Computed values

Q: What does SCAN give for the Mg-Sc-Ni-Cu compound MgScNiCu [F-43m, #216]?
A: The volume is 15 Å³/atom.

Task: estimate the HSE06 result for magnesium indium aluminum selenide (MgInAlSe4) [I-4, #82] (under biaxial strain of +0.5% in the (110) plane).
Answer: theoretical smallest direct gap 2.841 eV

Task: estimate the r²SCAN result for rhodium silicide (RhSi2) [Fm-3m, #225].
Answer: density of states within about 0.2 eV of the Fermi level 0.321 states/eV per atom, mean Fermi velocity 8.765 10⁵ m/s, Drude plasma energy (mean over directions) 6.764 eV and resistivity times mean free path, ρλ (mean over directions) 9.924 10⁻¹⁶ Ω m²

Task: estimate the optPBE-vdW result for the Mg-Pt-In compound MgPtIn [F-43m, #216].
Answer: elastic constant C44 19.60 GPa, Poisson's ratio (Hill average) 0.383, longitudinal speed of sound in a polycrystal 3.572 km/s, transverse speed of sound in a polycrystal 1.556 km/s and elastic Debye temperature 187.3 K

Task: estimate the HSE06 result for potassium copper sulfide (KCuS) [Pnma, #62].
Answer: lowest optical phonon at the zone centre (negative if imaginary) 28.44 cm⁻¹

Q: What does PBEsol+DMFT give for vanadium nitride (VN) [I4_1md, #109]?
A: The largest lasting moment of a d shell in the paramagnet is 0.000 μB and the largest instantaneous moment of a d shell is 1.669 μB.

Task: estimate the r²SCAN result for NaYAs2O7 [C2, #5].
Answer: mean distance from the Y site to its 6 nearest neighbours 2.244 Å

Q: What does HSE06 give for BaSr2Pb3Se4S2 [C2, #5]?
A: The mean distance from S to its 6 nearest neighbours is 3.076 Å and the mean distance from Se to its 6 nearest neighbours is 3.132 Å.

Q: What does PBEsol+DMFT give for titanium gallium boride (TiGaB) [P-6m2, #187]?
A: The theoretical band gap is 0.0 eV.

Q: What does r²SCAN0 give for Mg2TeO5 [Cmcm, #63]?
A: The theoretical smallest direct gap is 5.308 eV.

Task: estimate the r²SCAN result for the Y-Pt-Au-Al compound Y2Pt3AuAl2 [P3m1, #156].
Answer: resistivity from phonons at 300 K (in the basal plane) 17.21 μΩ cm, resistivity from phonons at 300 K (along c) 46.31 μΩ cm, electron-phonon coupling constant λ 0.397 and electrons' mean free path at 300 K 7.043 nm

Q: What does HSE06 give for CaZrIr2 [P4/mmm] (-3% biaxial strain in the (001) plane)?
A: The volume is 18 Å³/atom.

Task: estimate the r²SCAN result for Y3AlAs4 [R3m] (remark: without LO-TO splitting).
Answer: highest zone-center phonon frequency 346 cm-1

Q: What does BLYP give for the Sc-Zr-Ru-Pt compound ScZrRuPt [F-43m, #216] (under biaxial strain of +1% in the (001) plane)?
A: The density of states within about 0.2 eV of the Fermi level is 0.744 states/eV per atom, the mean Fermi velocity is 4.392 10⁵ m/s and the mean in-plane stress, positive in tension is 0.202 GPa.

Q: What does rev-vdW-DF2 give for the Hf-Ta-Ga compound HfTaGa [Ima2, #46] (remark: doubtful: it includes the strain energy of another functional's geometry)?
A: The formation energy is -0.3 eV/atom.

Q: What does OFR2 give for TiMoSiGe [Pmm2, #25]?
A: The formation energy is -0.3 eV/atom.